Compound & Case & Theory & Remark & Isotropic ¹⁷⁷Hf hyperfine coupling a [MHz] & Axial ¹⁷⁷Hf hyperfine coupling b (A∥ = a + 2b) [MHz] \\
\hline
monoclinic hafnium(IV) oxide & O self-interstitial (O_i), charge -1, spin 1/2, about C1 symmetry, nucleus: Hf with 8 O at 2.06 to 2.31 Å, 2.1 Å from the atom with the most spin & HSE06 hybrid DFT & this charge is never the stable one; the isotropic part lacks core polarization & -26.8 & -0.59 \\